| crystal | space group | case | functional | remark | result |
|---|---|---|---|---|---|
| MgZrRh | P4/nmm | Pb substituting for Mg, 1 in 18 | DFT (PBEsol) | - | DOS near E_F (about ±0.4 eV) 0.587 states/eV per atom |
| Al5N4As | Cm | neutral vacant aluminum site (VAl) (next to 3 N), 30 atoms per supercell | HSE06 hybrid DFT | - | DOS near E_F (about ±0.4 eV) 0.142 states/eV per atom |
| BaCuSO | Pmmm | - | HSE12s | - | DOS near E_F (about ±0.4 eV) 0.239 states/eV per atom; ΔH_mix relative to BaCuO2 (P4/mmm) and BaCuS2 (P4/mmm) 240.4 meV atom⁻¹ |
| TiCrC | R3m | - | MS1 | - | DOS near E_F (about ±0.4 eV) 0.826 states/eV per atom |
| Ca3Ni7SiGe | R3m | - | HSE06 hybrid DFT | - | DOS near E_F (about ±0.4 eV) 0.362 states/eV per atom; ΔH_mix relative to Ca3Ni7Si2 (R-3m) and Ca3Ni7Ge2 (R-3m) 3.221 meV atom⁻¹ |
| V3Mn4Si | R-3m | - | r2SCAN meta-GGA | doubtful | DOS near E_F (about ±0.4 eV) 0.405 states/eV per atom; spin polarization near E_F -70.55 %; largest local magnetic moment (spin contribution) 1.397 μ_B |
| 1T-ZrTe2 | - | tin on the zirconium site (SnZr), sublattice concentration 1/9 | HSE06 hybrid DFT | - | DOS near E_F (about ±0.4 eV) 0.205 states/eV per atom |
| Y5S6 | C2/m | - | DFT-LDA | - | DOS near E_F (about ±0.4 eV) 0.351 states/eV per atom |
| Ti6N5 | C2/m | neutral nitrogen interstitial (N_i), 33 atoms per supercell | DFT (PBEsol) | - | DOS near E_F (about ±0.4 eV) 0.411 states/eV per atom |
| Zr4NiSn | P4/mcc | - | DFT-LDA | - | DOS near E_F (about ±0.4 eV) 1.236 states/eV per atom |
| Mn2Ni3Si | P63/mmc | indium on the silicon site (InSi), sublattice concentration 1/6 | HISS | - | DOS near E_F (about ±0.4 eV) 0.293 states/eV per atom; spin polarization near E_F 2.28 %; net spin magnetisation per cell 55.66 μ_B; largest local magnetic moment (spin contribution) 4.267 μ_B |
| U2Cu2As3O | P4/nmm | - | r2SCAN meta-GGA | - | DOS near E_F (about ±0.4 eV) 0.694 states/eV per atom; spin polarization near E_F 84.70 %; largest local magnetic moment (spin contribution) 2.244 μ_B |
| HfZrTaSi6 | P2 | neutral Zr vacancy, 36-atom cell | r2SCAN meta-GGA | - | DOS near E_F (about ±0.4 eV) 0.315 states/eV per atom |
| Mg4YCu | Cmmm | aluminum on the magnesium site (AlMg) (site 6 of 6), sublattice concentration 1/32 | r2SCAN meta-GGA | - | DOS near E_F (about ±0.4 eV) 0.493 states/eV per atom |
| Ti4IrCo | P4/mmm | magnesium on the titanium site (MgTi) (next to 4 Co, 1 Ir and 9 Ti), sublattice concentration 1/16 | HSE06 hybrid DFT | - | DOS near E_F (about ±0.4 eV) 0.462 states/eV per atom; spin polarization near E_F 7.95 %; net spin magnetisation per cell 5.296 μ_B; largest local magnetic moment (spin contribution) 1.643 μ_B |
| Sr2TiPd3As4 | P-4m2 | neutral strontium antisite on the titanium site (SrTi), 40 atoms per supercell | r2SCAN meta-GGA | - | DOS near E_F (about ±0.4 eV) 0.321 states/eV per atom |
| Mg2Pt5Sb | Pbam | tin on the antimony site (SnSb), sublattice concentration 1/4 | r2SCAN meta-GGA | - | DOS near E_F (about ±0.4 eV) 0.312 states/eV per atom |
| RhP3 | Im-3 | - | DFT (PBEsol) | - | DOS near E_F (about ±0.4 eV) 0.131 states/eV per atom |
| BaNi3Ge2 | P63/mmc | - | HSE06 hybrid DFT | - | DOS near E_F (about ±0.4 eV) 0.466 states/eV per atom |
| Sr2Cu2CoO2S2 | I4/mmm | zinc on the copper site (ZnCu), sublattice concentration 1/8 | vdW-DF2 | - | DOS near E_F (about ±0.4 eV) 0.254 states/eV per atom; spin polarization near E_F -62.22 %; net spin magnetisation per cell 4.03 μ_B; largest local magnetic moment (spin contribution) 0.930 μ_B |
| WAs2 | C2/m | Pt substituting for W, 8.33% Pt | HSE06 hybrid DFT | doubtful: the cell isn't fully relaxed | DOS near E_F (about ±0.4 eV) 0.270 states/eV per atom |
| ErNi2P2 | I4/mmm | Zn substituting for Ni, 25% Zn | DFT (PBEsol) | - | DOS near E_F (about ±0.4 eV) 1.125 states/eV per atom; spin polarization near E_F -72.99 %; net spin magnetisation per cell 4.784 μ_B; largest local magnetic moment (spin contribution) 2.461 μ_B |
| α-Ti | P63/mmc | substitutional nickel impurity (NiTi), sublattice concentration 1/36 | r²SCAN+rVV10 | - | DOS near E_F (about ±0.4 eV) 1.145 states/eV per atom |
| RuAgCuO4 | Imma | neutral vacant silver site (VAg), 28 atoms per supercell | r²SCAN+D3(BJ)-ATM | - | DOS near E_F (about ±0.4 eV) 0.344 states/eV per atom; spin polarization near E_F 10.69 %; net spin magnetisation per cell 7.925 μ_B; largest local magnetic moment (spin contribution) 1.521 μ_B |
| Mg5Pd4In4 | P-1 | - | r2SCAN meta-GGA | - | DOS near E_F (about ±0.4 eV) 0.256 states/eV per atom |
| LaPdSi | P213 | - | r2SCAN meta-GGA | - | DOS near E_F (about ±0.4 eV) 0.507 states/eV per atom |
| La2Lu2Co2Sn5 | Cm | - | r2SCAN meta-GGA | - | DOS near E_F (about ±0.4 eV) 0.616 states/eV per atom; ΔH_mix relative to Lu4Co2Sn5 (C2/m) and La4Co2Sn5 (C2/m) 26.83 meV atom⁻¹ |
| PtCoO2 | R-3m | - | PBEsol+SOC | - | DOS near E_F (about ±0.4 eV) 0.291 states/eV per atom |
| CuMn4GaSe8 | I-4m2 | - | optB86b-vdW | - | DOS near E_F (about ±0.4 eV) 0.537 states/eV per atom; spin polarization near E_F 32.95 %; largest local magnetic moment (spin contribution) 3.698 μ_B |
| Zr3PdNiCuAl3 | P-6 | neutral zirconium interstitial (Zr_i), 27 atoms per supercell | r2SCAN meta-GGA | - | DOS near E_F (about ±0.4 eV) 0.552 states/eV per atom |
| Zr2PtSi2 | C2/m | hafnium on the zirconium site (HfZr), sublattice concentration 1/14 | BEEF-vdW | - | DOS near E_F (about ±0.4 eV) 0.552 states/eV per atom |
| CaZnGe | P63/mmc | neutral Zn-on-Ge antisite, 24-atom cell | r²SCAN+SOC | - | DOS near E_F (about ±0.4 eV) 0.248 states/eV per atom |